Computed values

Calculations on Al2B2N2AsP [Pmm2, #25] with HSE06 (remark: doubtful: it includes the strain energy of another functional's geometry) yield an alloy formation enthalpy from the P-6m2 parent compounds AlBNAs and AlBNP of -4.106 meV per atom.